First-principles data

Within PBE+D3(BJ), Be₂BrCl₃ in Cm, monoclinic is found to have a low-frequency dielectric constant of 4. Within PBEsol, ZnCdV₂O₇ in C2, monoclinic is found to have a low-frequency dielectric constant of 23. Within PBEsol, Hf2ZrTiO8 in I-4 (remark: doubtful) is found to have a low-frequency dielectric constant of 42. Within PBE, Cd₂P₃I in C2/c, monoclinic (remark: doubtful: differences from other cells or methods may come from unequal k-meshes, smearings or other settings) is found to have a low-frequency dielectric constant of 20.